DFT results

PBEsol gives gold replacing silver (AuAg) in LaPd₄Ag₂ (I4/mmm, no. 139) (1 out of 8) a substitution energy of -0.35 eV.